DFT results

Task: estimate the r²SCAN+rVV10 with HSE06 band edges result for a H_i center in VTl3Se4 [I-43m].
Answer: unpaired electrons (charge +1) 0.00, unpaired electrons (charge 0) 1 and unpaired electrons (charge -1) 0.00

Q: What does r²SCAN with HSE06 band edges give for N on O's site in Sc11Nb3O24 [P1] (site 1a at 0.44 0.84 0.76)?
A: The unpaired electrons (charge +3) is 0.00, the unpaired electrons (charge +2) is 1, the unpaired electrons (charge +1) is 0.00 and the unpaired electrons (charge -1) is 0.00.